Calculated properties

## ordered CuS$_{0.5}$Te$_{0.5}$ (space group #99), antimony substitutional on sulfur (Sb$_{\mathrm{S}}$), with 25% antimony
PBEsol+D3(BJ) results
density of states within about 0.4 eV of the Fermi level: 0.476 states/eV per atom

## O3 Si1 Zn1 (space group #12), neutral oxygen vacancy (V$_{\mathrm{O}}$) (next to 3 Si and 1 Zn), 30 atoms per supercell, pure elements as reference
SevenNet-0 (machine-learned potential) results
formation energy: 5.78 eV

## Ag1 Al6 (space group #12), magnesium substitutional on silver (Mg$_{\mathrm{Ag}}$), 1 out of 4
GGA-PBE results
remark: doubtful
density of states within about 0.4 eV of the Fermi level: 0.373 states/eV per atom

## Co1 Sc1 Si1 (space group #62), (010) facet, 5.9 Å thick
LDA results
density of states within about 0.2 eV of the Fermi level: 0.921 states/eV per atom

## wulfenite (PbMoO$_{4}$), (001) facet, 6.0 Å thick
r²SCAN results
ionization potential: 7.39 eV

## C4 Ta2 Ti1 V1 (space group #12), (010) facet, 6.1 Å thick
r²SCAN results
density of states within about 0.2 eV of the Fermi level: 0.419 states/eV per atom

## In1 N4 Sc1 Y2 (space group #139), neutral indium vacancy (V$_{\mathrm{In}}$), 32 atoms per supercell, pure elements as reference
GGA-PBE results
formation energy: 3.66 eV

## Cd1 Mg2 O5 Zn2 (space group #160), iron substitutional on zinc (Fe$_{\mathrm{Zn}}$) (site 2 of 2), with 25% iron
GGA-PBEsol results
remark: doubtful: the moment doesn't fit the electron count, so bands are partly filled on this k-mesh
net spin moment of the cell: 4.205 μB
largest spin moment on one atom: 3.632 μB